First-principles data

| Crystal | Space group | System | Theory | Remark | Result |
|---|---|---|---|---|---|
| H/Si(110) (1 H on each first-layer Si) | - | reaction Si-H* + SiHCl3 → Si-SiCl3* + H2, supercell area of 1.25 nm² | ωB97M-V//r2SCAN+rVV10 | not checked against measurements | reaction energy with the products still adsorbed, referenced to the separated reactants -0.06 eV; ΔE_r for non-interacting reactants going to non-interacting products 0.01 eV; ΔE_des (gaseous product) 0.06 eV |
| SnZn2O4 | P4_122, no. 91 | substitutional strontium on the tin site | DD-RSH-CAM | this charge state isn't settled | closest strontium–oxygen distance, charge state +3 2.36 angstrom; Δr(Sr) from the lattice site, q = +3 1.58 angstrom; closest strontium–oxygen distance, charge state +2 2.26 angstrom; Δr(Sr) from the lattice site, q = +2 2.09 angstrom; closest strontium–oxygen distance, charge state 0 2.30 angstrom; Δr(Sr) from the lattice site, q = 0 0.26 angstrom |